DFT results

Zr₂HfYN (space group P4/mmm, No. 123) by mBEEF → heat of formation -0.61 eV/atom